formula & symmetry & theory & lowest optical phonon at the zone centre (negative if imaginary) [cm⁻¹] \\
\hline
B2Al4AsSb5 & P3m1 & r²SCAN & 35.72 \\